Computed values

At the r2SCAN on HSE06 geometries level, a B–Cu defect pair (B_Si–Cu_i) in quartz (silica) [#154] (charge -1, spin 1/2, about C2 symmetry, nucleus: O with 2 Si at 1.60 to 1.71 Å, 2.57 Å from the atom with the most spin, mean of 2 alike) (remark: this charge is never the stable one) shows a nuclear quadrupole coupling constant of ¹⁷O of -4.31 MHz and a net spin within the atom's Voronoi cell of 0.154 electrons.